Computed values

compound  space group  system  theory  remark  result
TaWS4  Cm  -  PBE+D3(BJ)  -  unit-cell edge length a 12.04 Å; cell parameter along the b axis 3.227 Å; c 11.21 Å; density 7.610 g/cm³; avg. NN distance rNN 2.427 Å; cell angle beta (conventional cell) 99.03 degrees
NaLiTaVO6  R3  +1.2% equibiaxial strain in (11-20)  DFT (LDA)  doubtful  conduction-band effective mass 2.05 m0